Computed values

Calculations on SrPdCd2 in Cmcm with PBEsol yield a density ρ of 7.49 g/cc and a density of states at the Fermi level of 0.56 per eV per atom.
Calculations on Heusler YPd2Pb with r²SCAN, from the optical spectrum yield an intraband plasma frequency of 5.07 eV.
Calculations on rhombohedral PO2 in #146 (ISPIN = 1) with HSE06 yield a cell volume per atom of 16.9 Å^3/atom.
As measured, Ag3CuS2 (I41/amd) has a density of 6.827 g/cm³ (jalpaite, calculated from X-ray cell). With r2SCAN, we obtain for jalpaite (Ag3CuS2) a density ρ of 6.82 g/cc, an E_hull (compound itself excluded from the hull) of 31 meV per atom and a cohesive energy of 3.20 eV per atom.
With r2SCAN, we obtain for LuMgCd2 in Fm-3m a room-temperature resistivity of 8.6 micro-ohm cm.
Calculations on tetragonal Li-Hg-Al compound Li2HgAl in #123 with r²SCAN, harmonic yield a min ω_opt(Γ) (r2SCAN, < 0 if imaginary) of 72 1/cm, a highest Γ-point phonon frequency without LO-TO splitting (r2SCAN) of 401 1/cm, a lowest cell-doubling phonon frequency (r2SCAN, negative if imaginary) of -137 1/cm, a frequency of the leading phonon instability in r²SCAN (negative, 0 if no mode is unstable) of -137 1/cm and a maximum phonon frequency (r2SCAN) of 406 1/cm.
Calculations on orthorhombic La-Y-Au compound LaYAu in #62 with PBEsol, Reuss's bound at 300 K yield a BR (300 K, PBEsol) of 55 GPa.
With HSE06, we obtain for rhombohedral magnesium gallium fluoride MgGaF3 in #160 a calculated smallest direct gap of 4.89 eV.
Calculations on orthorhombic Re-Os compound ReOs in #62 with r2SCAN yield a cell volume per atom of 14.3 Å^3/atom.
Calculations on tetragonal Ge3Si in #122 (temperature: 300) with PBEsol yield a largest principal value of the PBEsol BTE lattice thermal conductivity tensor at room temperature of 42.44 W m-1 K-1, a lattice thermal conductivity along the least conductive direction at room temperature (BTE, PBEsol) of 36.72 W m-1 K-1, a κL,max/κL,min at room temperature from the PBEsol phonon BTE of 1.16, an average κL at room temperature without isotope scattering (PBEsol, phonon BTE) of 45.08 W m-1 K-1, a mean frequency-normalised phonon broadening at room temperature from Boltzmann transport with the PBEsol functional of 0.4 % and a MFP above which phonons contribute half of κL at room temperature from the Boltzmann transport equation with PBEsol of 564.3 nm.
With an independent-particle absorption spectrum with spin-orbit coupling (r²SCAN, with HSE06's shift), we obtain for monoclinic Ge2ICl3 in #8 (gap: HSE06, wavelength: 589, thickness: 500) a calculated energy of the absorption threshold above the fundamental gap, including spin–orbit interaction of 0.01 eV and a birefringence at 589 nm with SOC of 0.349.
Calculations on orthorhombic bismuth molybdenum oxide Bi2MoO6 in #42 with r²SCAN+rVV10 yield a total magnetic moment per atom of 0.00 Bohr magnetons per atom.